First-principles data

Compound & Space group & System & Theory & Result \\
\hline
InLaTe$_{3}$Zn & P2$_{1}$/m, #11 & - & DFT-PBEsol & unit cell dimension a 9.493 Å; b lattice parameter 4.386 Å; length of lattice vector c 9.882 Å; calculated density 5.818 g/cm³; average nearest-neighbour interatomic distance 2.932 Å; β (conventional cell) 103.1 deg \\
Ti2Pd2GaSb & I-42d & Nb substituting for Ti, 25% Nb & DFT-r2SCAN & unit cell dimension a 6.088 Å; length of lattice vector c 12.14 Å; average nearest-neighbor distance at the 10-coordinate dopant site 2.884 Å; atomic volume change ΔΩ/Ω$_{0}$ 0.920 % \\